Computed values

TM predicts that the (101) surface of Z phase (TaCrN) (thickness t = 11.1 Å) has a N(E) within ~0.2 eV of EF of 0.493 states/eV per atom.
DFT-HSE06 gives the CaBe2P2 (10-11) surface (space group P-3m1) (thickness t = 8.7 Å) a calculated energy band gap of 1.80 eV.
WC predicts that a neutral Se vacancy (site 1 of 4) in Mg3Al2Se6 (space group R3) (33-atom cell, from the pure elements) (remark: doubtful: it includes the strain energy of another functional's geometry) has a formation enthalpy of 3.53 eV.
DFT-r2SCAN predicts that the TiNbAlN (11-20) surface (space group P-6m2) (thickness t = 7.5 Å) has a specific surface energy of 2.34 J m-2.
DFT-PBEsol gives a neutral O monovacancy (v_{O}) (site 2 of 2) in TiVO3 (space group R32) (relative to the pure elements, supercell of 40 atoms) a formation enthalpy of 5.79 eV.
r2SCAN+D3(BJ) predicts that a neutral Cu monovacancy (V_{Cu}) (next to 3 Ag, 2 Au and 3 Sn) in Au4AgCu2Sn5 (space group P3m1) (36-atom host supercell) has a N(E) within ~0.4 eV of EF of 0.369 states/eV per atom.
DFT-r2SCAN gives Mo5WIr4Ni2 (space group Cm) an E_f of -0.04 eV atom⁻¹.
ωB97X predicts that Sn2PtS6 (space group C2/m) has a calculated energy band gap of 6.82 eV.
GAM predicts that the (110) surface of CoNi3Cu2 (space group P4mm) (7.0 Å film) has a net spin moment of 0.63 μB per atom.
DFT-r2SCAN predicts that a neutral Te vacancy (next to 6 Sb) in AgSbTe2 (space group P-3m1) (36-atom cell, from the pure elements) (remark: doubtful: the cells may differ in a second way, such as a distortion that only some of them made, so their differences needn't come from the stated change) has a formation enthalpy of -0.83 eV.
TM gives LaYBi2 (space group R-3m) a N(E) within ~0.4 eV of EF of 0.183 states/eV per atom.
WC predicts that CaCu2O4 (space group Pmna) has a calculated maximum gap around the Fermi energy of 0.782 eV and a calculated electronic gap between occupied and empty levels of 0.782 eV.
DFT-PBEsol gives Se-site Bi (Bi_{Se}) in BaTeSe2 (space group P4mm) (with 12.5% bismuth) (remark: doubtful) a N(E) within ~0.4 eV of EF of 0.295 states/eV per atom.
DFT-PBEsol predicts that Y3NbO7 (space group C222_1) has a transverse acoustic velocity vT in polycrystalline form of 3.852 km s⁻¹ and a Debye temperature from elastic constants of 541.6 K.
LAK gives ScAlCl6 (space group R3) (remark: doubtful: it includes the strain energy of another functional's geometry) an E_f of -2.15 eV atom⁻¹.
GAM predicts that Y6Rh2AlIn5Ge4 (space group Amm2) has a N(E) within ~0.4 eV of EF of 0.374 states/eV per atom.
DFT (LDA) predicts that trinickel carbide (space group P6_322) has a N(E) within ~0.4 eV of EF of 0.688 states/eV per atom.
LDA (VWN)+SOC predicts that WC-type ruthenium monoboride has a N(E) within ~0.4 eV of EF of 0.318 states/eV per atom.
r2SCAN+SOC predicts that a neutral Nb monovacancy (V_{Nb}) (site 1 of 2) in columbium carbide (space group P6_3/mmc) (48-atom host supercell) has a N(E) within ~0.4 eV of EF of 0.327 states/eV per atom.
DFT-HSE06 gives the Ti2V2CN3 (11-20) surface (space group R-3m) (thickness t = 4.4 Å) a work function of 3.75 eV.
OFR2 gives ScRh6As4 (space group P-6m2) a N(E) within ~0.4 eV of EF of 0.539 states/eV per atom.
DFT (LDA) gives titanium disulphide (space group C2/m) a N(E) within ~0.2 eV of EF of 0.184 states/eV per atom.
DFT-r2SCAN predicts that Ta2Mo2WCrN6 (space group Cm) has a volume of 10.0 Å³ per atom.
PET-OMAD-S (machine-learned potential) predicts that Cd4ZnSTe4 (space group R3m) has an E_f of -0.40 eV atom⁻¹.
DFT (LDA) gives the KMg2Cd2As3 (11-20) surface (space group R-3m) (thickness t = 11.0 Å) (remark: doubtful: it includes the strain energy of another functional's geometry) a specific surface energy of 0.60 J m-2.
DFT-r2SCAN predicts that a neutral Te vacancy (next to 1 Ag and 3 Ni) in AgNi5Te8 (space group I-4m2) (28-atom cell) has an average outward displacement of the defect's nearest neighbors of -0.589 Å and a largest displacement of a host atom of 2.452 Å.
BEEF-vdW predicts that Ga-site Cd (Cd_{Ga}) (site 1 of 6) in Ga2NP (space group Cm) (1 in every 12 substituted) has a calculated electronic gap between occupied and empty levels of 0.000 eV.
DFT-HSE06 gives a freestanding sheet of LiH2N a calculated maximum gap around the Fermi energy of 4.125 eV and a calculated electronic gap between occupied and empty levels of 4.125 eV.
DFT-r2SCAN predicts that the CaRhSiN (100) surface (space group P4/nmm) (thickness t = 7.7 Å) has a specific surface energy of 1.47 J m-2.
HISS gives a neutral S-on-Sn antisite defect (S_{Sn}) (next to 3 S and 3 Te) in TiSn3S4Te4 (space group Cm) (24-atom host supercell) a calculated maximum gap around the Fermi energy of 0.274 eV and a calculated electronic gap between occupied and empty levels of 0.274 eV.
DFT-HSE06 gives a (110)-cut slab of BeSnSb2 (thickness t ≈ 11 Å (ordered-cell indices), P substitution at the outermost Sb sites) a calculated lowest direct band-gap energy E_dir of 0.681 eV.
r2SCAN+SOC gives the In3Se4 (110) surface (space group C2/m) (thickness t = 11.4 Å) a N(E) within ~0.2 eV of EF of 0.237 states/eV per atom.